Simulation summary

[HSE06 on r2SCAN geometries] a-InGaZnO4 obtained at a quenching rate of 3 K ps⁻¹, O atom (neighbours Zn at 1.97 Å (which has 4 O), In at 2.17 Å (6 O), Zn at 2.22 Å (5 O), In at 2.26 Å (6 O); 2.48 Å from the defect) with the most spin in its sphere at interstitial H (charge 0; as H on metal; nearest metals Zn at 1.7 Å, Zn at 1.8 Å, Ga at 2.9 Å, Zn at 3.4 Å and Zn at 3.5 Å) (remark: a learned potential made the glass; this form is never the stable one in HSE06): spin-up minus spin-down s-electron count in the atomic PAW sphere = 0.006 electrons, spin-up minus spin-down p occupancy of the atom's PAW sphere = 0.219 electrons
[RPBE-D3//r2SCAN+rVV10] 3-hexyne adsorbed on α-cristobalite SiO2(101) with 4.9 single silanols per nm², coverage 0.61 per nm², intact (remark: the same calculation in r2SCAN+rVV10 missed its lab check): ΔE_ads (negative means binding) = -0.67 eV
[r2SCAN+rVV10] Ca-doped wurtzite ZnO with Ca on 41.7% of cation sites, stress-free, one quasi-random Zn28Ca20O48 cell (remark: not checked against measurements): ε⊥(0) relative to c at fixed strain = 8.43, static dielectric constant along c at fixed strain = 12.71
[HSE06-D3(BJ)//r2SCAN+rVV10] amorphous HfO2 with 6.7 OH/nm², reaction [C5H7O2]* + Hf(OtBu)4 → OtBu* + [C5H7O2]Hf(OtBu)3* (Hf(OtBu)4 = tetrakis(tert-butoxo)hafnium) at a full inhibitor layer of acetylacetone (enol) (bound by Hacac + OH* → C5H7O2* + H2O; 3.3 per nm²), 1.19 nm² cell (remark: not checked against measurements; a higher saddle may lie on the way; an unconfirmed saddle; crowded by its periodic images; one patch of a glass that a learned potential made): activation energy from the adsorbed state = 3.66 eV
[harmonic transition-state theory on RPBE//rev-vdW-DF2] Langmuir–Hinshelwood step Al(CH3CH(CH2)CH3)2* + Ta(CH3)3Cl2* → Al(CH3CH(CH2)CH3)2Cl* + Ta(CH3)3Cl* on the Al-terminated Al3Ta(110) slab (remark: a pose with a barely broken bond is lower; further bonds break past the saddle): log10 of the backward rate constant in site⁻¹ s⁻¹ at 300 °C and unit coverages = -1.6
[PBEsol ΔSCF on r2SCAN+rVV10 geometries] pristine (-111) facet of m-ZrO2, F atom (bonded to Zr of the surface) of reacted ClF3 (split into ClF (on O and Zr) and 2 × F (on Zr)), coverage 0.75 per nm² (remark: its lab check passed, but had no case like this; other products may be lower): F 1s XPS peak position on a binding-energy scale zeroed at the adsorbate-free surface's vacuum level and calibrated with one measured line = 688.75 eV
[HSE06 on r2SCAN geometries (VASP)] Si [Fd-3m, #227], interstitial nickel atom at an extrinsic-type stacking fault lying in the (111) plane, charge 0, relative to its lowest site in the bulk (remark: not checked against measurements): site energy ΔE for 6-fold Si coordination, 1.7 Å from the central plane of the planar defect = -0.112 eV, site energy ΔE for 2-fold Si coordination, 3.1 Å from the central plane of the planar defect = -0.268 eV
[HSE06-D3(BJ)//r2SCAN+rVV10] amorphous Al2O3 with 7.2 OH per nm², reaction O-[C4H12NSi]* + MoCl5 → O-MoCl4* + [C4H12NSi]Cl at a full inhibitor layer of bis(dimethylamino)dimethylsilane (bound by SiMe2(NMe2)2 + H* → SiC4H12N* + C2H7N; 1.8 per nm²), less one molecule per cell,, 1.11 nm² cell (remark: not checked against measurements; an unconfirmed saddle; one patch of a glass that a learned potential made; other bonds change too; the slab has a lower form): apparent activation energy relative to the separated reactants = -1.00 eV, activation energy from the adsorbed state = 0.80 eV
[HSE06] GaN, Re_{Ga}, net spin 0 μB at charge +4 and 1 μB at charge +3 (remark: an unsure charge correction; such barriers missed their lab check, and real ones can be far lower): Marcus barrier for electron capture in charge state +4 = 2.36 eV, ΔEb for hole capture, q = +3 (classical, from potential energy curves along the configuration coordinate) = 0.07 eV, Eb (Marcus), hole capture, q = +3 = 0.07 eV
[PBE0-D3(BJ)//ωB97X-D3(BJ)] reaction Ru(CO)4(PF3)(g) → Ru(CO)3(PF3)(g) + CO(g) (remark: not checked against measurements): bond dissociation energy (BDE) at 0 K = 1.57 eV
[rev-vdW-DF2] reaction acac* → CH3C(CH)O* + CH3CO* on Ru(10-15), acac: acetylacetonate (remark: not checked against measurements): reaction energy with each species adsorbed separately = 0.04 eV
[r2SCAN+rVV10//rev-vdW-DF2] ring cleavage of surface-bound cyclo[CCCHCHCHCH] to give the open-chain species CCHCHCHCHC* on Mo(110) (remark: not checked against measurements): reaction energy with each species adsorbed separately = -0.64 eV